First-principles data

We ran r2SCAN+rVV10 on Bi2Se (P-3m1) and found that its magnetic moment per atom is 0.00 μ_B/atom.